Compound & Space group & System & Method & Calculated bandgap [eV] \\
\hline
NiPtIr2 & I-4m2 & +1.5% equibiaxial strain in (001) & HSE06 hybrid DFT & 0.00 \\